Simulation summary

an isolated copper adatom at a B step on Cu(111) was studied in transition-state theory on RPBE with r²SCAN+rVV10's prefactor (remark: the same calculation in r2SCAN+rVV10 missed its lab check on barriers; only a scale, as the barrier is under 3 kT), where its on-terrace surface-diffusion hopping rate per path at 25 °C equals 2.5e+11 s⁻¹, its on-terrace surface-diffusion hopping rate per path at 100 °C equals 3.8e+11 s⁻¹, its on-terrace surface-diffusion hopping rate per path at 250 °C equals 6.1e+11 s⁻¹ and its on-terrace surface-diffusion hopping rate per path at 400 °C equals 7.9e+11 s⁻¹.